monoclinic Ag2Ga8Rh (C2/m)
functional: DFT (r2SCAN)
absorptive part of the interband relative permittivity at 3 eV: 16
absorptive part of the interband relative permittivity at 5 eV: 5.2

cubic Ni4TiZr (F-43m)
functional: DFT (r2SCAN)
absorptive part of the interband relative permittivity at 3 eV: 17
absorptive part of the interband relative permittivity at 5 eV: 8.1

tetragonal Ga6NbTi (P4/mmm)
functional: DFT (r2SCAN)
absorptive part of the interband relative permittivity at 3 eV: 35
absorptive part of the interband relative permittivity at 5 eV: 17

La2Sc2Ge2H (I4/mmm)
functional: DFT (r2SCAN)
absorptive part of the interband relative permittivity at 3 eV: 11
absorptive part of the interband relative permittivity at 5 eV: 8.6

orthorhombic CaSe4Y3 (Cmmm)
functional: DFT (r2SCAN)
absorptive part of the interband relative permittivity at 3 eV: 0.93
absorptive part of the interband relative permittivity at 5 eV: 6.2

tetragonal BaLaZn2 (P4/mmm)
functional: DFT (r2SCAN)
absorptive part of the interband relative permittivity at 3 eV: 5.2
absorptive part of the interband relative permittivity at 5 eV: 4.2

tetragonal Cu4Zn3 (I4/mmm)
functional: DFT (r2SCAN)
absorptive part of the interband relative permittivity at 0.5 eV: 54
absorptive part of the interband relative permittivity at 0.75 eV: 12
absorptive part of the interband relative permittivity at 1 eV: 4.8
absorptive part of the interband relative permittivity at 1.25 eV: 2.3
absorptive part of the interband relative permittivity at 1.5 eV: 1.6
absorptive part of the interband relative permittivity at 2 eV: 2.4

SrMg3In (P21/m)
functional: DFT (r2SCAN)
absorptive part of the interband relative permittivity at 3 eV: 8.3
absorptive part of the interband relative permittivity at 5 eV: 2.1

tetragonal Bi5GaSr2 (I4mm)
functional: r2SCAN+rVV10
absorptive part of the interband relative permittivity at 0.5 eV: 79
absorptive part of the interband relative permittivity at 0.75 eV: 58
absorptive part of the interband relative permittivity at 1 eV: 46
absorptive part of the interband relative permittivity at 1.25 eV: 35
absorptive part of the interband relative permittivity at 1.5 eV: 28
absorptive part of the interband relative permittivity at 2 eV: 20

cubic BaRh4Y (F-43m)
functional: DFT (r2SCAN)
absorptive part of the interband relative permittivity at 0.5 eV: 48
absorptive part of the interband relative permittivity at 0.75 eV: 61
absorptive part of the interband relative permittivity at 1 eV: 58
absorptive part of the interband relative permittivity at 1.25 eV: 42
absorptive part of the interband relative permittivity at 1.5 eV: 40
absorptive part of the interband relative permittivity at 2 eV: 18

tetragonal Au2MgMn (P4/mmm)
functional: DFT (r2SCAN)
absorptive part of the interband relative permittivity at 3 eV: 6.0
absorptive part of the interband relative permittivity at 5 eV: 3.8

tetragonal AlGePt6 (I-42m)
functional: DFT (r2SCAN)
absorptive part of the interband relative permittivity at 0.5 eV: 28
absorptive part of the interband relative permittivity at 0.75 eV: 35
absorptive part of the interband relative permittivity at 1 eV: 37
absorptive part of the interband relative permittivity at 1.25 eV: 33
absorptive part of the interband relative permittivity at 1.5 eV: 29
absorptive part of the interband relative permittivity at 2 eV: 30